Crystal, Space group, System, Theory, Remark, Electronic density of states near the Fermi level (within about 0.4 eV) [states/eV per atom]
Al8Mo3, "C2/m, monoclinic", "neutral V_Mo defect (12-fold site), cell size N_atoms = 33", DFT-r2SCAN, -, 0.209
NbSiC2, "P3m1, trigonal", -, DFT-r2SCAN, -, 0.201
WTaSi4, "C2/m, monoclinic", -, DFT-PBE, -, 0.240
AlNiReLu, "F-43m, cubic", "neutral Lu_Re defect, cell size N_atoms = 32", DFT-PBEsol, -, 0.687
VNb2HfC4, "R3m, rhombohedral", -, DFT (LDA), -, 0.397
Sn2S2SeTe, "P3m1, trigonal", "As_S defect (site 3 of 4), 1 out of 12", optB86b-vdW, -, 0.271
AgTe2Se, "I4/mmm, tetragonal", -, DFT-PBE, doubtful, 0.491
MoWSi4, P4/nmm, -, DFT-PBE, doubtful, 0.124